Computed values

- a-InGaO (In:Ga = 3:1), In atom (neighbours O at 2.08, 2.18, 2.18 and 2.19 Å; H at 1.92 Å; nearest metal In at 3.09 Å; 1.92 Å from the defect) at an O vacancy holding one H (charge +1; as H on metal; the missing O was bonded to 3 In and 1 Ga; nearest metals In at 2.1 Å, In at 2.4 Å, In at 2.5 Å, Ga at 3.2 Å and Ga at 3.4 Å): LAK ΔSCF on r2SCAN geometries (remark: not checked against measurements; a learned potential made the glass; includes a lasting rearrangement of the glass; without the cell's charged background, about 0.2 eV higher per unit of positive charge) core-level In 3d binding-energy shift (relative to its element's mean in the defect-free film) 0.26 eV
- a-InZnO (In:Zn = 5:1), In atom (with a share of the trapped electrons; neighbours O at 2.09, 2.10 and 2.13 Å; nearest metal Zn at 2.59 Å; 1.66 Å from the defect) at an O vacancy (charge 0; the missing O was bonded to 1 In and 2 Zn; nearest metals In at 1.7 Å, Zn at 1.7 Å, Zn at 2.6 Å, In at 3.5 Å and In at 3.6 Å): r2SCAN ΔSCF (remark: not checked against measurements; a learned potential made the glass) core-level In 3d binding-energy shift (relative to its element's mean in the defect-free film) -0.58 eV
- amorphous InGaZnO4 (cooled at 270 K/ps), In atom (with a share of the trapped electrons; neighbours O at 2.19, 2.21, 2.22, 2.34 and 2.52 Å; nearest metal In at 2.66 Å; 4.64 Å from the defect) at an O vacancy holding one H (charge -1; as H on metal; the missing O was bonded to 1 In, 1 Ga and 1 Zn; nearest metals Zn at 1.5 Å, Ga at 2.0 Å, In at 2.8 Å, In at 3.2 Å and Ga at 3.3 Å): LAK ΔSCF on r2SCAN geometries (remark: not checked against measurements; a learned potential made the glass; it may ionize in a larger cell; metals trap two of the electrons, and in HSE06 such forms are almost never as stable as charge +1; without the cell's charged background, about 0.2 eV higher per unit of positive charge) core-level In 3d binding-energy shift (relative to its element's mean in the defect-free film) -0.47 eV
- a-InGaO (In:Ga = 1:2), In atom (with a share of the trapped electrons; neighbours O at 2.04, 2.11, 2.18 and 2.35 Å; nearest metal In at 2.94 Å; 2.14 Å from the defect) at an O vacancy (charge 0; the missing O was bonded to 4 In; nearest metals In at 1.9 Å, In at 2.1 Å, In at 2.2 Å, Ga at 3.3 Å and In at 3.6 Å): LAK ΔSCF on r2SCAN geometries (remark: not checked against measurements; a learned potential made the glass) core-level In 3d binding-energy shift (relative to its element's mean in the defect-free film) -0.32 eV
- In₂O₃ in the amorphous state, In atom (neighbours O at 2.05, 2.11, 2.16 and 2.28 Å; H at 1.88 Å; nearest metal In at 3.10 Å; 1.88 Å from the defect) at an O vacancy holding one H (charge +1; as H on metal; the missing O was bonded to 4 In; nearest metals In at 2.2 Å, In at 2.2 Å, In at 2.4 Å, In at 2.6 Å and In at 3.6 Å): HSE06 ΔSCF on r2SCAN geometries (remark: not checked against measurements; a learned potential made the glass; includes a lasting rearrangement of the glass; without the cell's charged background, about 0.2 eV higher per unit of positive charge) core-level In 3d binding-energy shift (relative to its element's mean in the defect-free film) 0.01 eV
- amorphous 3:1:2 indium-gallium-zinc oxide, In atom (neighbours O at 2.13, 2.18, 2.19 and 2.41 Å; H at 1.77 Å; nearest metal Zn at 3.23 Å; 1.77 Å from the defect) at an O vacancy holding one H (charge -1; as H on metal; the missing O was bonded to 2 In and 1 Ga; nearest metals In at 2.0 Å, In at 2.3 Å, Ga at 2.4 Å, Ga at 3.0 Å and Zn at 3.5 Å): LAK ΔSCF on r2SCAN geometries (remark: not checked against measurements; a learned potential made the glass; metals trap two of the electrons, and in HSE06 such forms are almost never as stable as charge +1; without the cell's charged background, about 0.2 eV higher per unit of positive charge) core-level In 3d binding-energy shift (relative to its element's mean in the defect-free film) 0.19 eV
- amorphous 4:1:1 indium-gallium-zinc oxide, In atom (with a share of the trapped electrons; neighbours O at 2.25, 2.25, 2.30 and 2.39 Å; nearest metal In at 3.01 Å; 3.86 Å from the defect) at interstitial H (charge -1; as a hydroxyl; nearest metals Ga at 2.5 Å, Zn at 2.7 Å, In at 2.7 Å, Zn at 3.1 Å and In at 3.2 Å): HSE06 ΔSCF on r2SCAN geometries (remark: not checked against measurements; a learned potential made the glass; it may ionize in a larger cell; metals trap two of the electrons, and in HSE06 such forms are almost never as stable as charge +1; without the cell's charged background, about 0.2 eV higher per unit of positive charge) core-level In 3d binding-energy shift (relative to its element's mean in the defect-free film) -0.44 eV
- amorphous 2:1:3 indium-gallium-zinc oxide, In atom (neighbours O at 1.99, 2.03, 2.10 and 2.13 Å; nearest metal Zn at 3.16 Å; 2.36 Å from the defect) at an O vacancy (charge +2; the missing O was bonded to 1 In, 1 Ga and 2 Zn; nearest metals Zn at 2.1 Å, Zn at 2.2 Å, In at 2.4 Å, Ga at 2.5 Å and In at 3.0 Å): LAK ΔSCF on r2SCAN geometries (remark: not checked against measurements; a learned potential made the glass; without the cell's charged background, about 0.2 eV higher per unit of positive charge) core-level In 3d binding-energy shift (relative to its element's mean in the defect-free film) 0.01 eV
- amorphous Al2O3 on amorphous InGaZnO4, In atom (bonded to 4 O at 2.08 to 2.16 Å and 1 F at 2.30 Å; bonded to the added F; 0.6 Å into the amorphous Al2O3 from the interface) at an O vacancy with added F (charge +1; 2.3 Å into the amorphous Al2O3 from the interface) in a stack: HSE06 ΔSCF (remark: atoms' shifts narrowly missed their lab check; one small model of the interface) core-level In 3d binding-energy shift (relative to the same atom without the defect) 0.45 eV
- amorphous 1:1:2 indium-gallium-zinc oxide, In atom (with a share of the trapped electrons; neighbours O at 2.16, 2.23, 2.34 and 2.62 Å; nearest metal Zn at 2.73 Å; 3.13 Å from the defect) at interstitial H (charge -1; as a hydroxyl; nearest metals Zn at 2.4 Å, Ga at 2.6 Å, Ga at 2.7 Å, Zn at 3.0 Å and Ga at 3.0 Å): LAK ΔSCF on r2SCAN geometries (remark: not checked against measurements; a learned potential made the glass; metals trap two of the electrons, and in HSE06 such forms are almost never as stable as charge +1; without the cell's charged background, about 0.2 eV higher per unit of positive charge) core-level In 3d binding-energy shift (relative to its element's mean in the defect-free film) -0.19 eV
- amorphous 2:1:1 indium-gallium-zinc oxide, In atom (neighbours O at 2.17, 2.20, 2.21, 2.28 and 2.32 Å; H at 1.79 Å; nearest metal Zn at 2.93 Å; 1.79 Å from the defect) at interstitial H (charge -1; as H on metal; nearest metals In at 1.8 Å, Zn at 2.0 Å, In at 2.8 Å, In at 2.9 Å and Ga at 2.9 Å): LAK ΔSCF on r2SCAN geometries (remark: not checked against measurements; a learned potential made the glass; usually not the lowest form at this charge; without the cell's charged background, about 0.2 eV higher per unit of positive charge) core-level In 3d binding-energy shift (relative to its element's mean in the defect-free film) -0.10 eV
- amorphous In-Zn oxide (In:Zn = 1:1), In atom (neighbours O at 2.15, 2.16, 2.19, 2.20, 2.24 and 2.54 Å; nearest metal Zn at 3.18 Å; 3.71 Å from the defect) at interstitial H (charge +1; as a hydroxyl; nearest metals In at 2.5 Å, In at 2.7 Å, In at 2.7 Å, Zn at 2.8 Å and Zn at 2.9 Å): HSE06 ΔSCF on r2SCAN geometries (remark: not checked against measurements; a learned potential made the glass; includes a lasting rearrangement of the glass; without the cell's charged background, about 0.2 eV higher per unit of positive charge) core-level In 3d binding-energy shift (relative to its element's mean in the defect-free film) -0.01 eV
- a-InZnO (In:Zn = 1:2), In atom (with a share of the trapped electrons; neighbours O at 2.16, 2.16 and 2.28 Å; nearest metal Zn at 2.73 Å; 3.01 Å from the defect) at interstitial H (charge -1; as a hydroxyl; nearest metals In at 2.6 Å, Zn at 2.7 Å, In at 2.8 Å, Zn at 2.8 Å and Zn at 2.9 Å): LAK ΔSCF on r2SCAN geometries (remark: not checked against measurements; a learned potential made the glass; metals trap two of the electrons, and in HSE06 such forms are almost never as stable as charge +1; includes a lasting rearrangement of the glass; without the cell's charged background, about 0.2 eV higher per unit of positive charge) core-level In 3d binding-energy shift (relative to its element's mean in the defect-free film) 0.30 eV
- amorphous 5:1:6 indium-gallium-zinc oxide, In atom (with a share of the trapped electrons; neighbours O at 2.10, 2.16 and 2.23 Å; nearest metal Zn at 2.56 Å; 3.57 Å from the defect) at interstitial H (charge -1; as a hydroxyl; nearest metals In at 2.2 Å, Zn at 2.4 Å, Zn at 2.5 Å, In at 2.5 Å and In at 2.9 Å): LAK ΔSCF on r2SCAN geometries (remark: not checked against measurements; a learned potential made the glass; metals trap two of the electrons, and in HSE06 such forms are almost never as stable as charge +1; includes a lasting rearrangement of the glass; without the cell's charged background, about 0.2 eV higher per unit of positive charge) core-level In 3d binding-energy shift (relative to its element's mean in the defect-free film) -0.42 eV
- all-amorphous Al₂O₃-on-InGaZn₄O₇ stack, In atom (bonded to 6 O at 2.11 to 2.28 Å; 3.4 Å into the amorphous InGaZn4O7 from the interface) in a stack: PBEsol ΔSCF on HSE06 geometries (remark: atoms' shifts narrowly missed their lab check; one small model of the interface) core-level In 3d binding-energy shift (relative to the mean line inside the amorphous InGaZn4O7) -0.59 eV, initial-state part of the In 3d shift (relative to the mean line inside the amorphous InGaZn4O7) -0.71 eV, final-state (screening) part of the In 3d shift (relative to the mean line inside the amorphous InGaZn4O7) 0.12 eV
- amorphous In-Ga-Zn oxide (In:Ga:Zn = 1:3:2), In atom (neighbours O at 2.08, 2.12, 2.13, 2.16 and 2.28 Å; nearest metal Ga at 3.09 Å; 2.58 Å from the defect) at interstitial H (charge +1; as a hydroxyl; nearest metals Ga at 2.4 Å, Zn at 2.6 Å, In at 2.6 Å, Ga at 2.7 Å and Zn at 2.9 Å): r2SCAN ΔSCF (remark: not checked against measurements; a learned potential made the glass; without the cell's charged background, about 0.2 eV higher per unit of positive charge) core-level In 3d binding-energy shift (relative to its element's mean in the defect-free film) 0.41 eV
- amorphous 1:4:1 indium-gallium-zinc oxide, In atom (with a share of the trapped electrons; neighbours O at 2.09, 2.25, 2.34 and 2.45 Å; nearest metal Ga at 2.61 Å; 1.09 Å from the defect) at an O vacancy (charge 0; the missing O was bonded to 1 In and 2 Ga; nearest metals In at 1.1 Å, Ga at 1.5 Å, Ga at 3.2 Å, Ga at 3.3 Å and Ga at 3.4 Å): HSE06 ΔSCF on r2SCAN geometries (remark: not checked against measurements; a learned potential made the glass; includes a lasting rearrangement of the glass) core-level In 3d binding-energy shift (relative to its element's mean in the defect-free film) 0.02 eV